Computed values

Pd$_{3}$In in Pm$\bar{3}$m, As$_{\mathrm{In}}$ defect, substituted fraction x = 1/8; TM (remark: doubtful: it includes the strain energy of another functional's geometry); substitution energy 0.75 eV
AuCu$_{2}$Zn in P4/mmm, In$_{\mathrm{Zn}}$ defect, substituted fraction x = 1/8; r²SCAN-L (remark: doubtful: it includes the strain energy of another functional's geometry); substitution energy 0.37 eV
ordered PbCdS$_{1.5}$Se$_{0.5}$ in R$\bar{3}$m, Te$_{\mathrm{Se}}$ defect, substituted fraction x = 1/4; DFT (r2SCAN); substitution energy 0.73 eV
U$_{3}$Fe$_{2}$NiAl$_{3}$ in P$\bar{6}$2m, Zn$_{\mathrm{Al}}$ defect, substituted fraction x = 1/9; MACE-MPA-0 (machine-learned potential); substitution energy 0.09 eV
Sc$_{3}$SnN$_{2}$ in P6$_{3}$/mmc, C$_{\mathrm{N}}$ defect, substituted fraction x = 1/12; hybrid DFT (HSE06); substitution energy 2.32 eV
L12 VPd$_{3}$, Cd$_{\mathrm{V}}$ defect, substituted fraction x = 1/8; PET-OMat-S (machine-learned potential); substitution energy -0.53 eV
B$_{4}$P$_{2}$AsSb in Cm, Ge$_{\mathrm{As}}$ defect, substituted fraction x = 1/4; hybrid DFT (HSE06) (remark: doubtful: it includes the strain energy of another functional's geometry); substitution energy 1.28 eV
CaMg$_{5}$Sc$_{4}$ in P4/mmm, Lu$_{\mathrm{Sc}}$ defect (next to 8 Mg and 6 Sc), substituted fraction x = 1/16; OFR2 (remark: doubtful: it includes the strain energy of another functional's geometry); substitution energy 0.03 eV
tetragonal Ru$_{2}$Ge$_{3}$, Ag$_{\mathrm{Ru}}$ defect (site 1 of 3), substituted fraction x = 1/16; DFT (r2SCAN); substitution energy 3.54 eV
ordered InP$_{0.5}$Sb$_{0.5}$ in P3m1, Si$_{\mathrm{P}}$ defect, substituted fraction x = 1/9; DFT-PBEsol; substitution energy 0.83 eV
ScPdSn in P$\bar{6}$2c, Cd$_{\mathrm{Pd}}$ defect (10-fold site), substituted fraction x = 1/12; r²SCAN+rVV10 (remark: doubtful); substitution energy 1.51 eV
Ti$_{3}$MnRh$_{2}$ in P4/mmm, Zr$_{\mathrm{Ti}}$ defect (14-fold site), substituted fraction x = 1/12; MS-PBEl (remark: doubtful: it includes the strain energy of another functional's geometry); substitution energy 0.52 eV
CaMgTi$_{2}$O$_{6}$ in R3, Cu$_{\mathrm{Mg}}$ defect, substituted fraction x = 1/4; PET-OMat-S (machine-learned potential); substitution energy 4.98 eV
Ta$_{3}$AlC$_{2}$ MAX phase, Ge$_{\mathrm{C}}$ defect, substituted fraction x = 1/16; DFT (r2SCAN); substitution energy 5.05 eV
BaSi$_{4}$O$_{9}$ in P$\bar{6}$c2, Se$_{\mathrm{Si}}$ defect (6-fold site), substituted fraction x = 1/8; r²SCAN+D3(BJ)-ATM; substitution energy 8.69 eV
ScCoBN in P4/nmm, Bi$_{\mathrm{Sc}}$ defect, substituted fraction x = 1/8; MACE-MPA-0 (machine-learned potential); substitution energy 6.36 eV